Computed values

Q: What does HSE06-D3(BJ)//r²SCAN+rVV10 give for the reaction O-[C5H15N2Si]* + MoCl5 → O-MoCl4* + [C5H15N2Si]Cl at a full inhibitor layer of tris(dimethylamino)(methyl)silane (bound by SiMe(NMe2)3 + H* → SiC5H15N2* + C2H7N; 1.4 per nm²) on amorphous SiO2 film surface with an areal OH density of 4.1/nm² (1.45 nm² of surface per supercell) (remark: not checked against measurements; its electronic state is in doubt; one patch of a glass that a learned potential made; the slab has a lower form)?
A: The transition-state energy (relative to the separated reactants) is 1.22 eV.